mercury zinc sulfide (HgZn2S3) (Fdd2, No. 43) was studied in r2SCAN, where its formation energy equals -0.71 eV/atom.
Within LDA, intermetallic YRh2Zn4 (P42/mnm, No. 136) (remark: doubtful: it includes the strain energy of another functional's geometry) is found to have a formation energy of -0.43 eV/atom.
Within PBEsol, ZnAlGaSe4 (Imma) is found to have a formation energy of -0.65 eV/atom.
Within HSE06, GaGe3C3N (Pm, No. 6) is found to have a formation energy of 0.17 eV/atom.
intermetallic Ba3Sr2Ca (Cmmm, No. 65) was studied in SG4 (remark: doubtful: it includes the strain energy of another functional's geometry), where its formation energy equals 0.02 eV/atom.
Within PET-OMAD-S (machine-learned potential), intermetallic Sr2RuGa3 (P63/mmc, No. 194) is found to have a formation energy of -0.37 eV/atom.
Within PBEsol, Sc2ZrNiCu2Ga3 (Amm2) is found to have a formation energy of -0.58 eV/atom.
Within HSE06, intermetallic Pd2Ag7 (P-31m, No. 162) (remark: doubtful: it includes the strain energy of another functional's geometry) is found to have a formation energy of -0.07 eV/atom.
Within mBEEF, intermetallic NbAu (P4/mmm, No. 123) (remark: doubtful: it includes the strain energy of another functional's geometry) is found to have a formation energy of -0.24 eV/atom.
NiRb2Br4Cl2 (I4/mmm, No. 139) was studied in PBEsol, where its formation energy equals -1.15 eV/atom.
Within revTPSS, NiCu3TeSe3 (R3m, No. 160) (remark: doubtful: it includes the strain energy of another functional's geometry) is found to have a formation energy of -0.03 eV/atom.
A sheet of Hf2S3Te (C2/m) (1 layer) was studied in rVV10, where its formation energy equals -1.36 eV/atom.
Within r2SCAN+D3(BJ), a sheet of Hf2VS4Se2 (C2/m) (1 layer) is found to have a formation energy of -1.39 eV/atom.
Within r2SCAN, intermetallic Mg4Pd5Bi4 (R3m, No. 160) is found to have a formation energy of -0.49 eV/atom.
Within r2SCAN, Ba4PdRh7Cd4 (Cm) is found to have a formation energy of -0.22 eV/atom.
Within LDA, Cs2PbCl6 (P-3m1) (remark: doubtful: it includes the strain energy of another functional's geometry) is found to have a formation energy of -1.59 eV/atom.
Within PBEsol, intermetallic ScRu2Ga2 (P4/mbm, No. 127) is found to have a formation energy of -0.50 eV/atom.
CrPt3 (P63/mmc) was studied in r2SCAN, where its formation energy equals -0.25 eV/atom.
Within MACE-MPA-0 (machine-learned potential), YAsO4 (P6222) is found to have a formation energy of -2.33 eV/atom.
intermetallic CaRhBi (Pnma, No. 62) was studied in r2SCAN, where its formation energy equals -0.65 eV/atom.
magnesium silver indium selenide (Mg2AgInSe4) (I-42m, No. 121) was studied in HSE06, where its formation energy equals -0.99 eV/atom.
calcium tin oxide (CaSn2O3) (Pnma, No. 62) was studied in TPSS (remark: doubtful: it includes the strain energy of another functional's geometry), where its formation energy equals -1.94 eV/atom.
Ni7Al (I4/mmm) was studied in r2SCAN+rVV10 (remark: doubtful: it includes the strain energy of another functional's geometry), where its formation energy equals -0.19 eV/atom.
Within r2SCAN, intermetallic ZrTi2V6Mn3 (Immm, No. 71) is found to have a formation energy of -0.01 eV/atom.
Sc2Cu4Ni2Ge (C2/m) was studied in PBEsol, where its formation energy equals -0.35 eV/atom.
Within SOGGA, intermetallic TiAu4 (I4/m, No. 87) (remark: doubtful: it includes the strain energy of another functional's geometry) is found to have a formation energy of -0.32 eV/atom.
Within HSE06, intermetallic Ca3Cu4Ga4 (I-43m, No. 217) (remark: doubtful: it includes the strain energy of another functional's geometry) is found to have a formation energy of -0.30 eV/atom.
YTaN2O (Ima2) was studied in LDA (remark: doubtful: it includes the strain energy of another functional's geometry), where its formation energy equals -2.51 eV/atom.
Within LDA, intermetallic Sc2GaSn3 (I41/amd, No. 141) (remark: doubtful: it includes the strain energy of another functional's geometry) is found to have a formation energy of -0.52 eV/atom.
Within vdW-DF, a free-standing 2D crystal of niobium sulfide (Nb3S4) (P-3m1, No. 164) (1-layer-thick film) (remark: doubtful: it includes the strain energy of another functional's geometry) is found to have a formation energy of -1.12 eV/atom.
Within HSE06, calcium lanthanum hafnium oxide (CaLa2HfO6) (P21/c, No. 14) is found to have a formation energy of -3.51 eV/atom.
Within rev-vdW-DF2, WSnZr2S6Se2 (Cm, No. 8) is found to have a formation energy of -1.00 eV/atom.